First-principles data

Within DD-r2SCAN, a Sb-for-Hf substitution in ordered Hf0.5Zr0.5O2 (Pc, no. 7) (μ_tot(q = +1) = 0 μB, μ_tot(q = 0) = 1 μB) (remark: one charge is never the lowest (negative U); the host also self-traps holes; such barriers missed their lab check, and real ones can be far lower) is found to have a classical hole-capture energy barrier from the crossing of the configuration-coordinate curves, initial charge 0 of 1.64 eV and an activation barrier for capture of a hole at charge 0, Marcus model of 0.91 eV.
Within HSE, a defect pair of Sn on a lattice site and Zn on a lattice site in diamond cubic silicon (Fd-3m, no. 227) (μ_tot(q = 0) = 0 μB, μ_tot(q = -1) = 1 μB) (remark: from an extrapolated curve; such barriers missed their lab check, and real ones can be far lower) is found to have a classical electron trapping barrier from configuration-coordinate potential energy curves, defect charge 0 before capture of 0.77 eV.
Within DD-r2SCAN, a defect pair of a Zn-for-Ga substitution and the Ga vacancy in alpha-gallium(III) nitride (total magnetization (μB): 2 for q = -2, 1 for q = -3, metastable minimum for q = -3) (remark: the pair isn't bound at some charges; from an extrapolated curve; such barriers missed their lab check, and real ones can be far lower) is found to have a classical hole-capture energy barrier from the crossing of the configuration-coordinate curves, initial charge -3 of 1.89 eV.
Within HSE, a defect pair of a Be-for-Si substitution and a Cl-for-C substitution in 4H-silicon carbide (on the hexagonal site of C and the quasi-cubic site of Si, magnetic moment 0 μB at charge +1 and 1 μB at charge 0, metastable configuration at charge +1) (remark: depends on the cell's size; from an extrapolated curve; such barriers missed their lab check, and real ones can be far lower) is found to have a classical electron trapping barrier from configuration-coordinate potential energy curves, defect charge +1 before capture of 0.03 eV and a classical hole-capture energy barrier from the crossing of the configuration-coordinate curves, initial charge 0 of 1.82 eV.